## amorphous HfO2 with 6.7 OH per nm², C atom (in C9H17N2Zr; bonded to H, 2 C and Zr; one of 5 alike) of the adsorbed product of the step O-H* + ZrCp(NMe2)3 → O-Zr(C5H5)(NMe2)2* + HNMe2, coverage 0.84 per nm²
HSE06 ΔSCF on r2SCAN+rVV10 geometries results
remark: its lab check passed, but had no case like this; one small patch, and a learned potential made the glass; the product may have lower forms
core-level C 1s binding energy (from the vacuum level of the adsorbate-free surface, calibrated to one measured line): 289.04 eV

## a-SiO2 (4.1 OH/nm²), C atom (in C3H9OSi; bonded to 3 H and C) of the adsorbed product of the step O-H* + SiHMe(OEt)2 → O-SiHMe(OEt)* + EtOH, 0.69 nm⁻² coverage
r2SCAN ΔSCF on r2SCAN+rVV10 geometries results
remark: its lab check passed, but had no case like this; one small patch, and a learned potential made the glass; the surface is metastable, as it has a lower form; the product may have lower forms
core-level C 1s binding energy (from the vacuum level of the adsorbate-free surface, calibrated to one measured line): 290.47 eV